HSE06-D3(BJ)//r2SCAN+rVV10 run on H-covered Si(001)-2×1, strained by +1.5% in its plane, reaction H* + H* → H2(g) (recombinative desorption) at the two atoms of one dimer (Si-H and Si-H), periodic surface cell, 2.44 nm² (remark: not checked against measurements) finished: E_rxn to fully separated products = 2.18 eV, ΔE_rxn (adsorbed products, before desorption) = 2.11 eV, energy needed to release the adsorbed product into the gas phase = 0.07 eV
transition-state theory on r2SCAN+rVV10 run on In2O3 glass, reaction In-O + H2O → In-OH + H-O of one molecule with one In-O bond, single reaction site chosen for low ETS and low E_product, 2.07 Å bond, first shell of attacked In: 5 O, of leaving O: 3 In, θ at O = 90° and 143° relative to the bond (remark: not checked against measurements; a learned potential made the glass; other bonds change too; the search is unsure in glasses with a metal; includes the molecule's move from another atom, where it may react more easily; rough, as the saddle's unstable mode wasn't resolved; the attacked bond doesn't fully break; a higher saddle may lie on the way; no tunnelling or back reaction) finished: log10 of the first-order rate constant in s⁻¹ at 400 °C for a molecule adjacent to the bond = 12.1, log10 of the first-order rate constant in s⁻¹ at 900 °C for a molecule adjacent to the bond = 12.5